Computed values

1. huntite-type LaFe$_3$(BO$_3$)$_4$ (01-12), top layer a half-occupied layer of O, then FeB, a half-occupied layer of O and O, from the bulk band edges: HSE06 hybrid DFT VBM depth below vacuum 7.3 eV